DFT results

Task: estimate the DFT (r2SCAN) result for interstitial H near the interface of orthorhombic HfO2(100) on amorphous SiO2 (4.0 Å into the orthorhombic HfO2 from interface 2, bonded to 1 O at charge +1, bonded to 3 Hf at charge -2) (remark: one site in one model; a metastable level in HSE06; the H stays a proton, with its electrons on the stack's own atoms; the same calculation in HSE06 missed its lab check).
Answer: ε(+1/0) − E_VBM (orthorhombic HfO2) 4.39 eV and ε(0/-1) − E_VBM (orthorhombic HfO2) 1.53 eV